DFT results

## wurtzite indium phosphide, indium-site iridium, 1 in every 18 substituted
r2SCAN+rVV10 results
remark: doubtful
total spin moment per cell: 0.500 μB
maximum site-projected spin moment: 0.166 μB

## Ba5Pd2Bi [Fmmm], neutral native palladium interstitial, 32 atoms per supercell, pure elements as reference
vdW-DF3-opt2 results
remark: doubtful: it includes the strain energy of another functional's geometry
formation energy E_f: -0.04 eV

## NbW3SSe7 [Pm], neutral tungsten vacancy (site 3 of 3), calculated in a cell of 24 atoms
mBEEF results
electronic density of states near the Fermi level (within about 0.4 eV): 0.406 states/eV per atom

## Ir2AuSi2 [I4/mmm]
PET-OMAD-S (machine-learned potential) results
elastic modulus C44: 98.53 GPa
Poisson's ratio from the Hill-averaged bulk and shear moduli: 0.331
isotropic aggregate VP: 4.668 km s⁻¹
polycrystalline transverse sound velocity: 2.347 km s⁻¹
Debye temperature ΘD from the average sound velocity: 317.6 K

## CaCo4Sn6 [I-42m]
r2SCAN+rVV10 results
theoretical E_gap: 0.00 eV

## Ag2CuSbSe4 [I-42m], (100) surface, 14.3 Å film
r2SCAN results
vacuum work function: 5.10 eV

## Hf2Ti2VN5 [R-3m], neutral hafnium-on-vanadium antisite, 40 atoms per supercell, pure elements as reference
HSE06 results
remark: doubtful: it includes the strain energy of another functional's geometry
formation energy E_f: -2.08 eV

## MAX-phase Ti2AlN, (10-10) face, 5.1 Å thick layer
HSE06 results
theoretical E_gap: 0.00 eV
experiment: bulk Ti2AlN (MAX phase, P63/mmc): band gap 0 eV (a metal, no gap)

## Mg5Pd6Sn [P2/m], palladium-site zinc (next to 7 Mg, 6 Pd and 1 Sn), 1 in every 12 substituted
r2SCAN results
energy of substitution: 1.17 eV

## Ni2Cu4Al9 [P-3m1], neutral copper vacancy (next to 8 Al and 3 Cu), calculated in a cell of 45 atoms
BLYP results
electronic density of states near the Fermi level (within about 0.4 eV): 0.224 states/eV per atom

## Mn3ZnC2 [P6_3/mmc], neutral manganese vacancy (3-fold site), 48 atoms per supercell, pure elements as reference
PBEsol results
formation energy E_f: 2.09 eV

## Ta8Pd [I4/mmm], (100) face, 19.3 Å thick layer
HISS results
vacuum work function: 3.81 eV

## Pt2PdNi5 [R3m], Ag substituting for Ni (site 1 of 5), 20% Ag
PBEsol+DMFT results
highest long-lived on-site d-electron moment in the paramagnetic (PM) phase: 0.583 μB
maximum instantaneous local moment of a d shell: 1.065 μB

## ZrTiV2N4 [R-3m]
HSE06 results
electronic density of states near the Fermi level (within about 0.4 eV): 0.461 states/eV per atom

## AgNiSO4F [P-1]
r2SCAN results
unit-cell parameter a: 5.444 Å
lattice parameter b: 5.526 Å
c lattice constant: 7.176 Å

## LaScNi10 [Pmmm], neutral nickel vacancy (site 1 of 5), calculated in a cell of 24 atoms
r2SCAN results
mean outward relaxation of the nearest neighbours around the defect: -0.053 Å
largest displacement of a host atom: 0.074 Å